Calculated properties

gamma-MgH2 / DFT (r2SCAN) / distance to the next valence band 0.19 eV
LuAuS2 (P63/mmc) / DFT (r2SCAN) / r2SCAN gap without the coupling 1.80 eV
Ruddlesden–Popper Na2Gd2Ti3O10 / DFT (r2SCAN) / electrons per atom (filled shells, O 2p) 4.9 / band centre from the valence band top (filled shells, O 2p) -2.37 eV
Sc2MgRh4Ga (R-3m) / DFT (r2SCAN) / nearest neighbours (Sc–Rh) 2.64 Å / nearest neighbours (Rh–Ga) 2.65 Å / nearest neighbours (Mg–Rh) 2.72 Å
Ba2AuGaN (P21/m) / r2SCAN+rVV10 / states at the Fermi level 0.40 per eV per atom
tetragonal MgRh2PtB (P4/mmm) / DFT (r2SCAN) / formation energy -0.50 eV per atom
orthorhombic Ca3La3Sn4 (Amm2) / DFT (r2SCAN) / mean Bader charge (Ca) 1.28 e / mean Bader charge (La) 1.04 e / mean Bader charge (Sn) -1.74 e
orthorhombic ZrTi7Co5 (Imm2) / DFT (r2SCAN) / nearest neighbours (Ti–Co) 2.46 Å / nearest neighbours (Co–Co) 2.50 Å / nearest neighbours (Zr–Ti) 2.85 Å
tetragonal Hf4CN (I41md) / DFT (r2SCAN) / unscreened plasma energy of free electrons 3.65 eV / least unscreened plasma energy over polarisations 3.51 eV / sunlight absorbed by an opaque piece 51 % / daylight through a 10 nm film 35 % / mean interband ε2 from 800 to 2500 nm 19
tetragonal HfMnRh4Zn2 (P4/mmm) / DFT (r2SCAN) / mean Bader basin volume (Hf) 11.9 Å³ / mean Bader basin volume (Mn) 10.4 Å³ / mean Bader basin volume (Rh) 17.5 Å³ / mean Bader basin volume (Zn) 11.3 Å³
tetragonal HgCo(SeCN)4 (I-4) / DFT (r2SCAN) / effective density of valence states at 300 K 3.4e+20 per cm³ / distance to the next valence band of its spin 0.00 eV / distance to the valence top of the other spin 0.22 eV
ScHSe (P-6m2) / r2SCAN shifted to the HSE06 gap / refractive index at long wavelengths 3.20 / electronic permittivity 10.3 / refractive index at 589 nm 3.55 / birefringence at long wavelengths 0.013 / birefringence at 589 nm 0.164 / onset of direct absorption at 1 per μm 1.49 eV
tetragonal LaRhGa5 (P4/mmm) / DFT (r2SCAN) / interband ε2 (0.5 eV) 43 / interband ε2 (0.75 eV) 36 / interband ε2 (1 eV) 31 / interband ε2 (1.25 eV) 29 / interband ε2 (1.5 eV) 27 / interband ε2 (2 eV) 23
C7H8N2O3S (P-1) / r2SCAN+rVV10 / nearest neighbours (H–N) 1.02 Å / nearest neighbours (C–H) 1.08 Å / nearest neighbours (C–O) 1.25 Å / nearest neighbours (C–N) 1.34 Å / nearest neighbours (C–C) 1.38 Å / nearest neighbours (O–S) 1.45 Å
orthorhombic Y2Cu2Sn (Cmmm) / DFT (r2SCAN) / bulk modulus 79 GPa
tetragonal Mg4WRh5 (P4/mmm) / DFT (r2SCAN) / interband ε2 (0.5 eV) 85 / interband ε2 (0.75 eV) 41 / interband ε2 (1 eV) 26 / interband ε2 (1.25 eV) 29 / interband ε2 (1.5 eV) 23 / interband ε2 (2 eV) 15